First-principles data

* HfCoP [F-43m]: r²SCAN computed band gap Eg 1.55 eV
* chalcopyrite ZnSiP2 [I-42d]: PBE density ρ 3.34 g/cm^3, energy above the convex hull of competing phases -131 meV per atom, cohesive energy 3.49 eV/atom [experiment: density 3.39 g/cm³ (X-ray)]